r²SCAN predicts that the (11-22) surface plane of AlB2-type hafnium diboride [P6/mmm] has a work function Φ of 3.9 eV. In the lab, HfB2 (P6/mmm) shows a work function of 3.85 eV.

r²SCAN predicts that the (170) surface plane of yttrium disilicide [Cmmm] has a work function Φ of 4.0 eV. As measured, YSi2 (phase not stated) has a work function of 3 eV.